crystal & symmetry & case & method & result \\
\hline
B1 lead sulphide & - & +1.5% equibiaxial strain in (001) & LAK & strain energy per atom 4.843 meV atom⁻¹; average in-plane normal stress (+ tensile, − compressive) 1.770 GPa \\
zinc-blende BP & F-43m & -1.5% uniaxial strain along [110] & GFN1-xTB (tight binding) & strain energy per atom 2.836 meV atom⁻¹; uniaxial stress (tension positive) -5.138 GPa \\
Ga2AlNAs2 & I-4m2 & +1% equibiaxial strain in (001) & PBE & strain energy per atom 1.511 meV atom⁻¹; average in-plane normal stress (+ tensile, − compressive) 1.299 GPa \\
BaCO3 (barium carbonate) & R3m & uniaxially strained by +1.5% along [0001] & PBE+D3(BJ) & strain energy per atom 0.101 meV atom⁻¹; uniaxial stress (tension positive) 0.351 GPa \\
B3N2As & I-4m2 & +0.8% equibiaxial strain in (001) & PET-MAD-S 1.6 (machine-learned potential) & strain energy per atom 1.255 meV atom⁻¹; average in-plane normal stress (+ tensile, − compressive) 3.130 GPa \\
Ge3Si & P-4m2 & uniaxially strained by +3% along [001] & GFN1-xTB (tight binding) & strain energy per atom 4.868 meV atom⁻¹; uniaxial stress (tension positive) 2.246 GPa \\
Mg3ZnO4 & P4/mmm & -2.4% biaxial strain in the (001) plane & PW91 & strain energy per atom 11.10 meV atom⁻¹; average in-plane normal stress (+ tensile, − compressive) -8.303 GPa \\
zincblende aluminium phosphide & F-43m & -1.6% equibiaxial strain in (110) & GFN1-xTB (tight binding) & strain energy per atom 4.960 meV atom⁻¹; average in-plane normal stress (+ tensile, − compressive) -2.360 GPa \\
lonsdaleite elemental silicon & - & [11-20] axis strained by +2.4%, remaining dimensions unchanged & PBE & strain energy per atom 6.384 meV atom⁻¹; uniaxial stress (tension positive) 4.091 GPa \\
GaAlAs2 & P3m1 & uniaxially strained by +2.4% along [0001] & GFN1-xTB (tight binding) & strain energy per atom 4.371 meV atom⁻¹; uniaxial stress (tension positive) 2.533 GPa \\
rutile germanium oxide & P42/mnm & +1.5% equibiaxial strain in (001) & rigid-ion Morse (force field) & strain energy per atom 6.242 meV atom⁻¹; average in-plane normal stress (+ tensile, − compressive) 6.819 GPa \\
rhombohedral perovskite potassium niobium oxide & - & -0.75% equibiaxial strain in (0001) & PBEsol & strain energy per atom 1.515 meV atom⁻¹; average in-plane normal stress (+ tensile, − compressive) -2.257 GPa \\